Within MACE-MPA-0 (machine-learned potential), GaAl2P3 (space group #36) (Cmc21 order with 56% unlike pairs) is found to have an energy per atom referenced to the Cm atomic arrangement of 1.577 meV/atom.